{"compound": "Cp adsorbed on Si-terminated PtSi(011) (axes b < a < c)", "method": "rev-vdW-DF2", "net Bader charge of the adsorbate [e]": -1.09, "work function change upon adsorption at one adsorbate per 1.58 nm² [eV]": -0.40, "upper end of the adsorbate's harmonic vibrational spectrum [1/cm]": 3115}
{"compound": "amorphous SiO₂ with an amorphous Al₂O₃ overlayer", "system": "mean line of the regular Si atoms inside the amorphous SiO2 in a stack", "method": "PBEsol ΔSCF on HSE06 geometries", "remark": "one small model of the interface", "Si 2p core-level binding energy referenced to the a-Al₂O₃ VBM (calibrated against one experimental line) [eV]": 101.13}
{"compound": "cubic Si (silicon)", "space_group": "Fd3̄m", "system": "N on Si's site at the coherent twin boundary on (111), q = +1", "method": "PBEsol on rescaled r2SCAN geometries (VASP)", "remark": "not checked against measurements", "E_seg at the site nearest the fault plane, negative for binding [eV]": -0.004, "ΔE_seg (most favorable site near the fault, negative = segregation favored) [eV]": -0.002}
{"compound": "gaseous Hguan", "system": "name: N,N'-diisopropyl-N'',N''-dimethylguanidine", "method": "ωB97X-D3(BJ)", "ZPE correction [eV]": 8.244}
{"compound": "bare α-Al2O3(0001)", "system": "ordered monolayer of the carboxylic acid C13H26O2 (R-COOH → RCOO* + H*, R = dodecyl, H* on a surface anion), 3.41 molecules per nm², 2 per cell", "method": "optB88-vdW on rev-vdW-DF2 geometries", "remark": "not checked against measurements", "grafting energy per molecule from the vapour onto the ungrafted surface (favourable when negative) [eV]": -3.75}
{"compound": "α-quartz SiO2(0001) with 9.7 geminal silanols per nm², after replacing 9.7 OH per nm² by F", "system": "removal of one surface atom as SiF4(g), 1.44 nm² cell", "method": "RPBE//r2SCAN+rVV10", "remark": "not checked against measurements; an upper bound", "ΔE_removal at the most favorable site found, with any ligands drawn from the surface [eV]": 4.76}
{"compound": "Pca21-phase Hf₀.₅Zr₀.₅O₂ with scandium on 6.25% of its cation sites, 1.56% of its O sites vacant to compensate and a further 3.12% vacant without compensation", "system": "stress-free, Hf₁₅Zr₁₅Sc₂O₆₁ SQS supercell, one configuration", "method": "r2SCAN+rVV10", "mean net Bader charge of Sc [e]": 2.11, "mean net Bader charge of Hf [e]": 2.66, "mean net Bader charge of Zr [e]": 2.59, "mean net Bader charge of O [e]": -1.36}
{"compound": "the gas-phase dissociative ionization e⁻ + BCl2(OPh) → BCl(OPh) + Cl⁺ + 2 e⁻", "method": "PBE0-D3(BJ)//ωB97X-D3(BJ)", "remark": "not checked against measurements", "reaction threshold energy from thermochemistry at 0 K [eV]": 18.04}
{"compound": "amorphous In-Ga oxide (In:Ga = 1:5)", "system": "O atom (of those within 4 Å) whose 1s level changes most at an O vacancy (charge +2)", "method": "LAK ΔSCF on r2SCAN geometries", "remark": "not checked against measurements; a learned potential made the glass; without the cell's charged background, about 0.2 eV higher per unit of positive charge; some sites aren't minima in HSE06; some sites include a lasting rearrangement of the glass", "site-averaged O 1s CLS (8 sites, site BE minus mean O BE in the defect-free film) [eV]": 0.32, "lowest of 8 site-resolved oxygen 1s binding-energy shifts, with the oxygen mean in the defect-free film taken as zero [eV]": -0.86, "XPS binding-energy shift of O 1s from the oxygen average in the defect-free film (highest value among 8 sites) [eV]": 1.00}
{"compound": "gas-phase dissociative electron attachment e⁻ + Y(MeCp)3 → Y(MeCp)2⁻ + MeCp", "method": "B2GP-PLYP-D3(BJ)//ωB97X-D3(BJ)", "remark": "not checked against measurements", "reaction threshold energy from thermochemistry at 0 K [eV]": 3.91}
{"compound": "a-WO₃ surface (4.1 OH nm⁻²) representing the native oxide of tungsten", "system": "reaction Ru(EtCp)2 → C14H17Ru* + H* (by C-H scission; Ru(EtCp)2 = bis(ethylcyclopentadienyl)ruthenium), in-plane cell area 1.46 nm²", "method": "r2SCAN+rVV10", "remark": "an unconfirmed saddle; one patch of a glass that a learned potential made", "minimum possible magnitude of the transition state's imaginary frequency [1/cm]": 850}
{"compound": "interfacial C in the Mo(110)/N-TiN(111) coincidence interface (N-terminated TiN)", "system": "1 solute per 0.98 nm², 14:13 surface unit cell match, twist angle 0.8°, TiN strain 0.2% and -2.7%", "method": "r2SCAN meta-GGA", "remark": "not checked against measurements; an idealized interface, with no sites tried inside the TiN; the fracture surfaces are metastable", "surface segregation energy of an interstitial solute from bulk Mo onto the TiN fracture surface (< 0 when bound) [eV]": -1.09}
{"compound": "AsH₃/RuAl(110), clean surface", "system": "coverage 1.00 per nm², reacted: split into AsH (on Al and Ru) and 2 × H (on Ru), 2 As-H bonds opened", "method": "RPBE", "remark": "the same calculation in r2SCAN+rVV10 missed its lab check; other products may be lower", "reactive adsorption energy from the gas (negative if exothermic) [eV]": -2.60}
{"compound": "(0001) face of hexagonal-phase La₂O₃ after hydroxylation, with OH at an areal density of 10.0 nm⁻²", "system": "O atom (in CH3O3S; bonded to S, and to 2 La of the surface; accepting an H bond from O) of the adsorbed product of the step OH* + MeSO3H → O3SMe* + H2O, coverage = 0.83/nm2", "method": "r2SCAN on r2SCAN+rVV10 geometries", "remark": "one of several forms of this termination; the surface is metastable, as it has a lower form; the product may have lower forms", "Bader atomic charge q(O) in the electronic ground state [e]": -1.41}
{"compound": "bare Ru(0001)", "system": "Br atom (bonded to 3 Ru of the surface) of reacted HBr (split into Br (on Ru) and H (on Ru)), coverage 0.99 per nm²", "method": "r2SCAN+rVV10", "remark": "other products may be lower", "adsorbate–surface Br–Ru bond length [Å]": 2.59, "height relative to the topmost heavy atom of the surface before adsorption [Å]": 2.1}
{"compound": "the gas-phase ligand exchange Al(CH3)2Cl + BH3 → AlH(CH3)Cl + BH2CH3", "method": "collision-limit rate theory on PW6B95-D3(BJ)//ωB97X-D3(BJ)", "remark": "not checked against measurements; no saddle was found, and the real rate may be far lower; the pair may be trapped as a complex", "upper bound on log10 k_HPL at 100 °C (k in cm³/molecule/s)": -9.2, "upper bound on log10 k_HPL at 200 °C (k in cm³/molecule/s)": -9.2, "upper bound on log10 k_HPL at 300 °C (k in cm³/molecule/s)": -9.1, "upper bound on log10 k_HPL at 400 °C (k in cm³/molecule/s)": -9.1}